Simulation summary

Cu3CaS3 in R-3 / r2SCAN / shear modulus G: 30 GPa / Young's modulus of elasticity: 79 GPa
half-Heusler TiPtGe in F-43m / HSEsol / computed band gap E_g: 1.66 eV
RbN3 in P4/mmm / r2SCANh / magnetic moment: 0.00 Bohr magnetons per atom
Bi2SrSe4 in R-3m / derived from AMSET without the carriers' screening of phonons (r2SCAN's bands fitted to HSE06's, with spin-orbit coupling), and from the phonons' Boltzmann equation (r2SCAN+rVV10) / n-type zT_max at 600 K with κ_lat extrapolated from 300 K: 0.122
hexagonal GaTe in P63/mmc / perturbation theory (r2SCAN) / electronic dielectric constant supplied to AMSET: 8.4
1:2 ordered perovskite Ta2MgBa3O9 / TASK / computed E_g^dir − E_g (TASK): 0.17 eV
GaHoO3 in Pnma / r2SCAN (remark: 4f moments left out) / magnetic moment: 0.00 Bohr magnetons per atom
Nb8Fe3MnO24 in P2 / r2SCAN+U (remark: the magnetic order is undecided) / maximum magnetic moment on an individual atom: 4.19 Bohr magnetons / saturation magnetisation μ_0M_s: 0.19 T / FM stabilisation energy against the most favourable competing order: 0.0 meV per magnetic atom
Sn5SbTe4 in I4/m / r2SCAN+rVV10 / formation energy: -0.21 eV atom⁻¹
Rb2KFeF6 in Fm-3m / r2SCAN+U / density: 3.61 g cm⁻³ / E_hull (compound itself excluded from the hull): -16 meV/atom
RhBO3 in R-3c, temperature: 300, mass of: Rh, mass: 27.0 / Boltzmann equation in r2SCAN, with Rh's mass set to 27 / share of κ_lat due to interband phonon tunnelling at room temperature (r2SCAN, Boltzmann equation, mass substitution on one element): 1.00 % / Γ_4ph/Γ_total of heat-carrying phonons at room temperature (r2SCAN, BTE, mass of one element changed): 5.0 % / mean free path above which phonons carry half of the heat at room temperature (Boltzmann transport equation, r²SCAN, altered mass for one element): 76.0 nm / lattice thermal conductivity along the a axis at room temperature from the Boltzmann transport equation in r2SCAN with the atomic mass of one element changed: 70.46 W m-1 K-1 / κ_L along b at room temperature (r2SCAN, phonon BTE, modified mass for one element): 70.46 W m-1 K-1 / κ_ph ∥ c (300 K, phonon BTE, DFT-r2SCAN, modified mass for one element): 75.47 W m-1 K-1
ZrHf4N5 in I4/m / anisotropic Eliashberg theory in r2SCAN / superconducting transition temperature from anisotropic Eliashberg theory with the r2SCAN functional: 11.8 K
A15 V3As in Pm-3n / Meep, on r2SCAN / wire-grid extinction ratio (ER) at λ = 193 nm: 25.7 dB / WGP transmission T (λ = 193 nm): 28 %
MnGdGe2O7 in Cmme / r2SCAN+U (remark: the magnetic order is undecided) / magnetic moment: 0.00 Bohr magnetons per atom
Ni5Li2Si in P4/mmm / r2SCAN / density: 6.24 g cm⁻³ / E_hull (compound itself excluded from the hull): 108 meV/atom / cohesive energy (E_coh): 4.02 eV atom⁻¹ / density of states at the Fermi level: 0.51 per eV per atom
KLiSn in I4/mmm / r2SCAN / B_0: 16 GPa